DFT results

Crystal & Symmetry & System & Method & Remark & Result \\
\hline
Ga$_{4}$AlSbAs$_{4}$ & #8 & - & MACE-MPA-0 (machine-learned potential) & - & shear modulus (Hill average) 30.25 GPa; Young's modulus (Hill average) 77.78 GPa; highest zone-centre vibration of the computed cell 326.3 cm⁻¹; energy of mixing from Ga4AlSb5 and Ga4AlAs5 in the Imm2 structure 10.58 meV/atom; Poisson's ratio (Hill average) 0.286; Vickers hardness (empirical estimate) 4.568 GPa \\
TiSn$_{2}$S$_{6}$ & - & free-standing 2D crystal & GGA-PBE & - & lattice constant a 3.605 Å; lattice constant b 18.99 Å; height between the outermost atoms 2.967 Å \\
ZrTi$_{2}$N$_{3}$ & #139 & (110)-oriented surface, slab thickness = 6.5 Å & GGA-PBEsol & - & work function 2.6 eV \\
NbHf$_{3}$O$_{8}$ & #21 & - & GGA-PBEsol & - & calculated band gap 0.0 eV \\
3C-SiC & #216 & point defect In$_\text{Si}$, 1-in-27 replacement & GGA-PBE & doubtful: the moment doesn't fit the electron count, so bands are partly filled on this k-mesh & net spin moment of the cell 0.777 μB; largest spin moment on one atom 0.059 μB \\
YNi$_{2}$B$_{2}$C & #139 & point defect B$_\text{Ni}$ (q = 0), relative to the pure elements, supercell of 30 atoms & PET-OMat-S (machine-learned potential) & - & defect formation energy 1.6 eV \\
Ca$_{3}$NSb & #221 & - & PET-OMAD-S+D3(BJ) (machine-learned potential) & - & highest zone-centre vibration of the computed cell 467.2 cm⁻¹ \\
CaC$_{2}$ & #63 & (001)-oriented surface, slab thickness = 4.8 Å & GGA-PBE & - & mean distance to the nearest neighbour 1.744 Å; distance between the film's outermost nuclei 3.529 Å; shortest distance between two atoms 1.336 Å \\